Computed values

| Compound | Symmetry | Case | Theory | Formation energy [eV per atom] | lab value |
|---|---|---|---|---|---|
| MoGdB2 | Pnma, orthorhombic | - | DFT (r2SCAN) | -0.41 | - |
| CaHfO3 | Cmcm | - | r²SCAN+rVV10 | -3.65 | CaHfO3 (Pnma): formation enthalpy -433 kcal/mol (298 K) |
| Os2LiO6 | P42/mnm, tetragonal | - | DFT (r2SCAN) | -1.35 | - |
| BeNaP | P63/mmc, hexagonal | - | r²SCAN+rVV10 | -0.58 | - |
| IrCo2Sr3O9 | Cm, monoclinic | - | r²SCAN+U | -1.97 | - |
| Au2KFrCl6 | P1, triclinic | - | HSEsol | -1.09 | - |
| MgK2GeS4 | I-42m, tetragonal | - | r²SCAN+rVV10 | -1.25 | - |
| MnNiBe | P63/mmc | - | DFT (r2SCAN) | -0.21 | - |
| BaRa4O5 | P63/mmc, hexagonal | - | DFT (r2SCAN) | -2.56 | - |
| LaScCu4Si4 | P4/mmm | no spin | DFT (r2SCAN) | -0.54 | - |
| Ir2LuB2 | P4/nmm, tetragonal | no spin | DFT (r2SCAN) | -0.68 | - |
| Ta2ScO6Br | Cmcm, orthorhombic | - | r²SCAN+rVV10 | -3.01 | - |